First-principles data

Nb1 Sb1 Si1 [P4/nmm, no. 129], (101) facet, 13.3 Å thick layer
functional: vdW-DF-C09
work function: 4.71 eV

Ag1 Au1 In1 Y1, (110)-oriented film, ca. 10 Å thick, outermost silver exchanged for cadmium
functional: vdW-DF-C09
work function: 3.72 eV

Ba1 Cu1 Si1 [P-6m2, no. 187], (11-20) facet, 12.3 Å thick layer
functional: DFT-PBEsol
work function: 3.03 eV

Rh1 Y1 Zn1, (10-10)-oriented film, approximately 12 Å thick, indexed in the ordered unit cell, with Pd on the outermost Rh sites
functional: HISS+SOC
work function: 3.10 eV

Hf1 Sn1 Zr1 [P4/nmm, no. 129], (100) facet, 10.2 Å thick layer
functional: N12
work function: 3.62 eV

Sr5AgZn4 [P4/mmm], (101) surface, 3.7 Å film
functional: optPBE-vdW
work function: 3.10 eV

Au8 In1 [C2/m, no. 12], (100) facet, 17.2 Å thick layer
functional: DFT-r2SCAN
remark: doubtful
work function: 4.91 eV

MoCoNi2Si5 [I-4m2], (100) surface, 5.6 Å film
functional: DFT-HSE06
work function: 4.69 eV

Hf2 P1 Se2 [R-3m, no. 166], atomically thin sheet, 3L
functional: HSE06+D3(BJ)
remark: doubtful
work function: 5.18 eV

Pt3Cu4 [I4/mmm], (100) surface, 6.8 Å film
functional: DFT-r2SCAN
work function: 4.72 eV

Au1 Cu2 Hf3 Zn3 [P-62m, no. 189], (10-10) facet, 6.0 Å thick layer
functional: optB88-vdW
work function: 3.60 eV

Mo2 Ti1, (110)-oriented film, ca. 11 Å thick, outermost titanium exchanged for aluminum
functional: DFT-HSE06
work function: 4.49 eV

As1 Hf4 P2 Sb1 [P-6m2, no. 187], (11-20) facet, 9.3 Å thick layer
functional: DFT-HSE06
work function: 3.98 eV

Hf2 S3, (010)-oriented film, ca. 11 Å thick, outermost sulfur exchanged for tellurium
functional: vdW-DF3-opt2
work function: 4.32 eV

Cr1 Hf2 Rh1 [P4/mmm, no. 123], (110) facet, 4.5 Å thick layer
functional: DFT-HSE06
work function: 3.90 eV

Al2 Cu4 Ni1 [Cm, no. 8], (010) facet, 8.9 Å thick layer
functional: DFT-HSE06
work function: 4.49 eV

Ba4 In1 Mg1 [P4/mmm, no. 123], (110) facet, 12.0 Å thick layer
functional: DFT-PBEsol
work function: 2.59 eV

Ru1 Ti3 [Cmcm, no. 63], (010) facet, 4.4 Å thick layer
functional: DFT-r2SCAN
work function: 4.24 eV

Au1 Ir2 Mg3 Y3, (10-10)-oriented film, approximately 13 Å thick, indexed in the ordered unit cell, with Sc on the outermost Y sites
functional: DFT-PBEsol
work function: 3.32 eV

C2 In1 Zn1 Zr4 [P-6m2, no. 187], (11-20) facet, 6.6 Å thick layer
functional: DFT-r2SCAN
work function: 3.07 eV

Bi1 Ca1 Pd1, (110)-oriented film, ca. 7 Å thick, outermost calcium exchanged for strontium
functional: DFT-HSE06
work function: 3.20 eV

N5 Ta4, (100)-oriented film, ca. 14 Å thick, outermost nitrogen exchanged for oxygen
functional: HSEsol
remark: doubtful
work function: 3.04 eV

Fe3 Sb2 Ti2 [R3m, no. 160], (11-20) facet, 6.3 Å thick layer
functional: DFT-PBEsol
work function: 4.26 eV

N1 Sn1 Ti2 [P63/mmc, no. 194], (11-20) facet, 7.8 Å thick layer
functional: DFT (LDA)
work function: 3.82 eV

iridium oxide [P42/mnm, no. 136], (100) facet, 4.5 Å thick layer
functional: DFT (LDA)
work function: 6.34 eV

V5Si [Cmmm], (010) surface, 12.2 Å film
functional: DFT-PBEsol
work function: 5.11 eV

Ca1 Ge1 Pt1 [Imm2, no. 44], (100) facet, 10.8 Å thick layer
functional: DFT-HSE06
work function: 3.57 eV

Cd1 Hg2 Te3 [F222, no. 22], (110) facet, 9.0 Å thick layer
functional: DFT (LDA)
work function: 4.56 eV

As1 Ga3 In1 Sb3 [Cm, no. 8], (010) facet, 11.0 Å thick layer
functional: DFT-PBEsol
work function: 4.37 eV

Hf2 Se6 Ta1 [C2/m, no. 12], atomically thin sheet, 2L
functional: r2SCAN+SOC
work function: 4.99 eV

Hf2 Sc1 Si2 [P4/mbm, no. 127], (100) facet, 3.5 Å thick layer
functional: HSE03+SOC
work function: 3.55 eV

In3 Zn2 [P4/mbm, no. 127], (100) facet, 10.8 Å thick layer
functional: DFT-PBEsol
work function: 4.16 eV